When AlSb2Sc6 (space group P-62m, No. 189) is calculated with DFT (r2SCAN), the average Sc Bader charge is 1.23 e, the average Al Bader charge is -2.86 e and the average Sb Bader charge is -2.27 e.

When AuF (space group P21/m) is calculated with r2SCAN+rVV10, the average Au Bader charge is 0.60 e and the average F Bader charge is -0.60 e.

We ran DFT (r2SCAN) on InS5ScSr2 (space group Cmc21, No. 36) and found that its average Sr Bader charge is 1.56 e, its average Sc Bader charge is 1.88 e, its average In Bader charge is 1.32 e and its average S Bader charge is -1.26 e.

When F5Se2Si (space group C2/m, No. 12) is calculated with r2SCAN+rVV10, the average Si Bader charge is 3.42 e, the average Se Bader charge is 0.44 e and the average F Bader charge is -0.86 e.